We ran r²SCAN+rVV10 on a neutral O vacancy in Ba5Bi2O2 in P4/mmm (36-atom cell) (remark: doubtful: the moment doesn't fit the electron count, so bands are partly filled on this k-mesh) and found that its total magnetic moment per cell is 1.452 μ_B and its maximum local spin moment is 0.034 μ_B.